At the optB88-vdW on rev-vdW-DF2 geometries level, an ordered monolayer of the thiol C11H24OS (R-SH → RS* + ½ H2, R = 11-hydroxyundecyl) on bare Co(0001) (5.44 molecules per nm², 2 per cell) (remark: not checked against measurements; uncertain by about 0.2 μB) shows a change in spin moment of the ferromagnetic slab upon adsorption of -0.5 μB per molecule.